Crystal, Space group, Method, Bulk modulus [GPa]
CsRbNa2Cu2P2, Pm, PBEsol, 20
HgZn2SSe2, I-4m2, SevenNet-l3i5 (machine-learned potential), 54
Y4SiPTe2, P2/m, r²SCAN, 71
Ni2CuAl, Pmmm, optPBE-vdW, 157
CaY2Cu, P4/mmm, PBEsol, 41
LaCu3P2, C2/m, MACE-MPA-0 (machine-learned potential), 97
Ta2NbMo3, P4/mmm, PBEsol, 243
Ta3Nb3Ga2N2, Cm, PET-OMat-S (machine-learned potential), 195